{"formula": "Fe7Al2", "sg": "P-3m1", "case": "at 9 GPa", "xc": "CHGNet 0.3.0 (machine-learned potential)", "remark": "without LO-TO splitting", "highest phonon wavenumber at q = 0 (without LO–TO splitting) [cm⁻¹]": 336}
{"formula": "Ga4Se3S5", "sg": "#1", "xc": "DFT (PBEsol)", "remark": "without LO-TO splitting", "highest phonon wavenumber at q = 0 (without LO–TO splitting) [cm⁻¹]": 381}